Mo2FeB2(201) slab (space group P4/mbm), slab: large | BEEF-vdW, on RPBE's structures | adsorption energy ΔE_C calculated with the BEEF-vdW functional 1.33 eV | adsorption energy ΔE_O calculated with the BEEF-vdW functional -1.23 eV | BEEF-vdW adsorption energy of C relative to that of O 2.56 eV
Ni6Ag3Cd2In13 (space group P3m1), (0001) surface, slab: large | BEEF-vdW, on RPBE's structures (remark: relaxed again to a volume 8% larger than its try's) | adsorption energy ΔE_C calculated with the BEEF-vdW functional 4.09 eV | ΔE_CH3* (BEEF-vdW) 0.68 eV | carbon adsorption energy minus CH3 adsorption energy calculated with the BEEF-vdW functional 3.41 eV
Pt19Ag6Au5B4(001) slab (space group Pm), slab: large | BEEF-vdW, on RPBE's structures | adsorption energy ΔE_C calculated with the BEEF-vdW functional 3.69 eV | ΔE_CH3* (BEEF-vdW) 0.56 eV | carbon adsorption energy minus CH3 adsorption energy calculated with the BEEF-vdW functional 3.13 eV